First-principles data

According to DFT (PBEsol), neutral antisite gallium on the scandium sublattice (Ga_Sc) (next to 3 C) in Sc₄Ga₂CN in P3̄m1 (32 atoms per supercell, pure elements as reference) has a formation energy of 1.66 eV.
According to DFT (LDA), neutral interstitial magnesium (Mgᵢ) in Mg₄Au₂In in R3̄m (28 atoms per supercell, pure elements as reference) (remark: doubtful: it includes the strain energy of another functional's geometry) has a formation energy of -0.28 eV.
According to DFT (r2SCAN), neutral antisite iron on the manganese sublattice (Fe_Mn) in MnRuFeAl in R3m (32 atoms per supercell, pure elements as reference) (remark: doubtful: it includes the strain energy of another functional's geometry) has a formation energy of 0.22 eV.
According to DFT (r2SCAN), a neutral magnesium monovacancy (V_Mg) (next to 4 Te) in ordered MgS₀.₂₅Te₀.₇₅ in Pmm2 (32 atoms per supercell, pure elements as reference) has a formation energy of 4.34 eV.
According to GAM, a neutral platinum monovacancy (v_Pt) in Nb₆VPt in I4/mmm (32 atoms per supercell, pure elements as reference) (remark: doubtful: it includes the strain energy of another functional's geometry) has a formation energy of 4.84 eV.
At the vdW-DF-cx level, a neutral interstitial boron atom (Bᵢ) in Ir₇In in Fm3̄m (Ir-rich limit, 32-atom supercell) (remark: doubtful: it includes the strain energy of another functional's geometry) shows a formation energy of 0.85 eV.
At the DFT (PBEsol) level, a neutral silicon monovacancy (V_Si) (site 4 of 6) in Si₆GeSn₅ in Cm (36 atoms per supercell, pure elements as reference) shows a formation energy of 0.57 eV.
According to mBEEF, a neutral O vacancy (site 8 of 8) in MgZn7O8 in Cm (32-atom cell, from the pure elements) (remark: doubtful: it includes the strain energy of another functional's geometry) has a formation energy of 4.20 eV.
At the PET-OMAD-S (machine-learned potential) level, a neutral niobium monovacancy (V_Nb) in 2H-niobium(IV) selenide (Se-rich limit, 24-atom supercell) (remark: doubtful: it includes the strain energy of another functional's geometry) shows a formation energy of 2.07 eV.
At the r2SCAN+rVV10 level, a neutral hydrogen monovacancy (V_H) (10-fold site) in La₂PoH₄ in R3̄m (49 atoms per supercell, pure elements as reference) shows a formation energy of 1.20 eV.
According to DFT (r2SCAN), a neutral interstitial lithium atom (Liᵢ) in NaTlCdTe₂ in C2/m (30 atoms per supercell, pure elements as reference) (remark: doubtful) has a formation energy of -0.05 eV.
At the DFT (PBEsol) level, a neutral aluminum monovacancy (V_Al) in MgPt₆Al in P4/mmm (32 atoms per supercell, pure elements as reference) shows a formation energy of 3.80 eV.
At the DFT (PBEsol) level, a neutral Cd vacancy (next to 4 Se) in Cd5S2Se3 in I-4m2 (30-atom cell, from the pure elements) shows a formation energy of 3.45 eV.
According to PET-OMat-S (machine-learned potential), a neutral C interstitial in Ag2GaAl6 in C2/m (27-atom cell, from the pure elements) (remark: doubtful) has a formation energy of 1.42 eV.
At the MACE-MPA-0 (machine-learned potential) level, a neutral copper monovacancy (V_Cu) in AgCu₂Al₂ in P4/mbm (40 atoms per supercell, pure elements as reference) shows a formation energy of 0.41 eV.
At the DFT (PBEsol) level, neutral antisite titanium on the aluminum sublattice (Ti_Al) (next to 8 Mn and 6 Ti) in Ti₂Mn₄Al₃ in P3̄m1 (36 atoms per supercell, pure elements as reference) shows a formation energy of 0.33 eV.